Simulation summary

pyrite-type RuSe₂, (110) surface plane, Se-terminated, with Ru₂Se₂ beneath
functional: r2SCAN meta-GGA
displacement of surface selenium atoms away from the middle of the slab: -0.12 Å

GdAl (space group Cmcm), (100) surface plane, Gd-terminated, with 2 Al beneath
functional: r2SCAN meta-GGA
displacement of surface gadolinium atoms away from the middle of the slab: -0.05 Å

β-LiAl (space group Fd-3m), (111) surface, ending in Li over Al
functional: r2SCAN meta-GGA
displacement of surface lithium atoms away from the middle of the slab: 0.17 Å

Bi2Ga4O9 (space group Pbam), (010) surface, ending in Bi (out of BiGa) over 2 O, Ga (out of BiGa), O, O, Ga2O, O, O, BiGa, 2 O, 2 O, BiGa and O
functional: r2SCAN meta-GGA
displacement of surface bismuth atoms away from the middle of the slab: -0.09 Å